S (C222<sub>1</sub>, orthorhombic) by rev-vdW-DF2 => electron band mass 0.66 mₑ
LiTl<sub>2</sub>GaF<sub>6</sub> (P-3m1, trigonal) by LDA => electron band mass 0.57 mₑ